DFT results

## CsAgPbF6 (space group No. 149), neutral interstitial Li, 27-atom cell
DFT (PBEsol) results
remark: doubtful: two programs disagree under PBEsol
net spin moment of the cell: 0.998 μB

## rock-salt GaN (space group Fm-3m), Eu substituting for Ga, 1 in 27
DD-RSH-CAM results
net spin moment of the cell: 6 μB
largest spin moment on one atom: 5.929 μB

## Co2PtNi2Al5 (space group No. 99), neutral Pt antisite on the Co site (site 2 of 2), 40-atom cell
r2SCAN meta-GGA results
remark: doubtful
net spin moment of the cell: 3.553 μB

## SnGeS2Se2 (space group P21/m), In substituting for Sn, 1 in 4
optB86b-vdW results
remark: doubtful: the moment doesn't fit the electron count, so bands are partly filled on this k-mesh
net spin moment of the cell: 0.778 μB
largest spin moment on one atom: 0.151 μB

## nickel diselenite (NiSe2O5) (space group No. 15), Ga atom occupying a Ni lattice site, 1 in 4
DFT (PBEsol) results
remark: doubtful: the moment doesn't fit the electron count, so bands are partly filled on this k-mesh
net spin moment of the cell: 1.598 μB
largest spin moment on one atom: 1.394 μB

## Rb3NbSe3Te (space group No. 160), neutral Nb vacancy defect, 32-atom cell
r2SCAN meta-GGA results
net spin moment of the cell: 1 μB
largest spin moment on one atom: 0.330 μB

## epsilon-InSe (space group P-6m2), Fe substituting for Se (site 1 of 2), 1 in 16
rVV10 results
net spin moment of the cell: 2 μB
largest spin moment on one atom: 2.552 μB

## Ba2HfSe4 (space group No. 11), Ta atom occupying a Hf lattice site, 1 in 4
SOGGA11 results
net spin moment of the cell: 1 μB
largest spin moment on one atom: 0.429 μB

## RuAl2 (space group I4/mmm), Hf substituting for Ru, 1 in 9
DFT (PBEsol) results
remark: doubtful
net spin moment of the cell: 0.329 μB
largest spin moment on one atom: 0.081 μB

## SbS (space group No. 164), Si atom occupying a Sb lattice site (site 2 of 3), 1 in 24
optB88-vdW results
net spin moment of the cell: 1.007 μB
largest spin moment on one atom: 0.341 μB

## K2NaYI6 (space group R3), Te substituting for I (site 2 of 2), 1 in 18
r²SCAN+rVV10 results
net spin moment of the cell: 1 μB
largest spin moment on one atom: 0.605 μB

## hexagonal delafossite YCuO2, Ta atom occupying an Y lattice site, 1 in 8
vdW-DF-cx results
remark: doubtful
net spin moment of the cell: 0.210 μB
largest spin moment on one atom: 0.347 μB

## GaAl6BN8 (space group No. 216), neutral Al vacancy defect, 32-atom cell
r²SCAN+SOC results
net spin moment of the cell: 3 μB
largest spin moment on one atom: 0.554 μB
largest orbital moment on one atom, in size: 0.000 μB

## hexagonal zinc selenide, Si atom occupying a Se lattice site, 1 in 18
PBEsol+SOC results
remark: doubtful
net spin moment of the cell: 0.257 μB
largest spin moment on one atom: 0.045 μB

## CuAsO4 (space group No. 15), neutral Cu vacancy defect, 36-atom cell
r2SCAN meta-GGA results
net spin moment of the cell: 3 μB
largest spin moment on one atom: 0.627 μB

## MgZn2O3 (space group No. 6), neutral Mg vacancy defect (site 2 of 2), 24-atom cell
r2SCAN meta-GGA results
net spin moment of the cell: 2 μB
largest spin moment on one atom: 0.438 μB